Computed values

* Si, Au_{Si}-C_{Si}, charge +1, Cs but nearly C3v symmetry, local vibrational mode: the 2nd highest of 2: HSE06 at r2SCAN's lattice harmonic mode frequency ω (64-site supercell, Brillouin zone sampled at one point) 609 1/cm
* α-quartz SiO2 (P3221), Al on Si's site next to As on Si's site, charge +1, spin 1/2, about C1 symmetry, nucleus: Al with 4 O at 1.68 to 1.81 Å, part of the defect, 1.81 Å from the atom with the most spin: DD-PBE0 on HSE06 geometries (remark: HSE06, which gave the structure, may spread the hole too far; the sign means little, as η is near 1) ²⁷Al CQ -12.6 MHz
* dissociative electron attachment to gas-phase C2F5CH2OH yielding CF3CF2CH2O⁻ + H, parent molecule: 2,2,3,3,3-pentafluoro-1-propanol: ωB97M-V//ωB97X-D3(BJ) (remark: not checked against measurements) 0 K thermochemical limit for the reaction 1.86 eV
* decomposition of surface-bound CH2N to surface-bound HCN and hydrogen adatom on Rh(111): RPBE//rev-vdW-DF2 ETS − EIS, with the adsorbed reactant as initial state 0.86 eV
* (2×2)-O_fcc/Ir(111) at θ_O = 0.25, surface Ir atom (bonded to 9 Ir, and to Br of the adsorbate; 1.2 Å below the adsorbate-free surface's top heavy atom; one of 2 alike) beside reacted Br2 (split into 2 × Br (on Ir)), coverage 0.98 per nm²: PBEsol ΔSCF on r2SCAN+rVV10 geometries (remark: other products may be lower) Ir 4f7/2 XPS peak position on a Fermi-referenced binding-energy scale calibrated with one measured line 60.55 eV, iridium 4f7/2 core-electron binding energy shift (ΔCEBE) from the same level in the substrate -0.26 eV
* MoH2(ads) on Mo(110): optB88-vdW//rev-vdW-DF2 (remark: the same calculation in rev-vdW-DF2 missed its lab check) formation energy with respect to solid Mo and gas-phase H2 -0.19 eV
* amorphous In-Ga-Zn oxide (In:Ga:Zn = 1:4:1), In atom (neighbours O at 2.08, 2.11, 2.14, 2.15 and 2.23 Å; nearest metal Ga at 3.08 Å; 2.6 Å from the defect) at an O vacancy (charge +1; the missing O was bonded to 3 In and 1 Ga; nearest metals Ga at 1.9 Å, In at 2.3 Å, In at 2.6 Å, In at 2.6 Å and Ga at 3.2 Å): r2SCAN (remark: a learned potential made the glass; this form is never the stable one in HSE06) s-orbital spin population in the atom's PAW sphere 0.006 electrons, atomic p spin population (PAW sphere) 0.000 electrons, d spin density integrated over the atom's PAW sphere 0.000 electrons
* tetragonal (P42/nmc) HfO2 with Yb on 18.8% of the cation sites and compensating vacancies on 4.69% of the O sites, stress-free, one quasi-random Hf26Yb6O61 cell: HSE06 on r2SCAN+rVV10 geometries (remark: not checked against measurements; the polar phase is strongly distorted; a more distorted form of the stress-free polar phase is lower; the tetragonal cell is distorted, and is tetragonal only on average; nearer to cubic than to tetragonal; 4f levels left out) highest occupied electronic level measured from that of the polar Pca2_1 structure, with energies lined up at the anions 0.02 eV, conduction band minimum relative to that of the polar Pca21 phase (aligned at the anions) 0.27 eV
* Si(nPr)Cl3 adsorbed on bare TiN(100), coverage 0.86 per nm², intact: r2SCAN+rVV10 (remark: this method missed its lab check; at best metastable, as a reacted form is lower in r2SCAN+rVV10; a bond of the surface opens) adsorption energy E_ads (negative = exothermic) -1.91 eV
* amorphous Ga-Zn-O with Ga:Zn = 1:1, O atom (bonded to 1 Ga and 2 Zn; 3.14 Å from the defect) at an O vacancy (charge +2; the missing O was bonded to 2 Ga and 2 Zn; nearest metals Ga at 2.5 Å, Zn at 2.6 Å, Zn at 3.0 Å, Ga at 3.1 Å and Zn at 3.1 Å): LAK on r2SCAN geometries (remark: such values missed their lab check; a learned potential made the glass) C_Q (e²qQ/h) of ¹⁷O 3.72 MHz
* amorphous In-Ga-Zn-O (In:Ga:Zn = 2:2:1), O atom (bonded to 1 In, 1 Ga and 1 Zn; 2.99 Å from the defect) at interstitial H (charge -1; as a hydroxyl; nearest metals Ga at 2.3 Å, In at 2.5 Å, In at 2.7 Å, In at 2.9 Å and Zn at 3.2 Å): r2SCAN (remark: not checked against measurements; a learned potential made the glass; metals trap two of the electrons, and in HSE06 such forms are almost never as stable as charge +1; without the cell's charged background, about 0.2 eV higher per unit of positive charge; with the core hole its sign may differ) O 1s binding energy shift in the initial-state approximation, relative to the O mean in the pristine film -0.43 eV, initial-state chemical shift of the O 1s XPS binding energy from the same atom's defect-free value -0.19 eV
* B-Nb2O5 (C2/c, no. 15), B_{i}: DD-RSH-CAM (remark: a lower state may be missing; this method missed its lab check on levels) emission FWHM at 300 K for hole capture in charge state +2 0.72 eV
* the reaction Si(CH3)2(OC(CH3)(CHC(CH3)(O)))* → Si(CH3)(OC(CH3)(CHC(CH3)(O)))* + CH3* on Co(0001): harmonic transition-state theory on RPBE//rev-vdW-DF2 log10 of the forward rate coefficient in s⁻¹ at 200 °C 4.3, log10 of the forward rate coefficient in s⁻¹ at 300 °C 5.7, log10 of the forward rate coefficient in s⁻¹ at 400 °C 6.6, log10 of the site-normalized backward rate constant in s⁻¹ at unit coverages, 300 °C 5.1
* isolated Cu adatom at the A step of stepped Ru(0001) (square microfacet): transition-state theory on PBEsol (remark: the same calculation in r2SCAN+rVV10 missed its lab check on barriers; only a scale, as the barrier is under 3 kT) adatom jump rate per path on the terrace at 250 °C 1.3e+11 s⁻¹, adatom jump rate per path on the terrace at 400 °C 2.4e+11 s⁻¹
* InP, I_{P}: DD-RSH-CAM highest stable charge q 2 e, minimum stable charge state 0.00 e
* AlN, As_{N}, charge +2, spin 1, about Cs symmetry, nucleus: Al with 3 N at 1.84 to 1.86 Å and 1 As at 2.31 Å, 2.31 Å from the atom with the most spin: DD-PBE0 on HSE06 geometries ²⁷Al CQ 11.4 MHz, ∫(ρ↑ − ρ↓) dV over the atom's Voronoi cell 0.021 electrons